First-principles data

r2SCAN on HSE06 geometries run on baddeleyite (zirconia), F_O–F_O complex, charge +1, spin 1/2, on the O site with 3 Zr at a mean 2.09 Å and the O site with 3 Zr at a mean 2.09 Å, about C1 symmetry, nucleus: Zr with 7 O at 2.05 to 2.25 Å, 3.34 Å from the atom with the most spin finished: net spin on the atom (in its Voronoi cell) = 0.037 electrons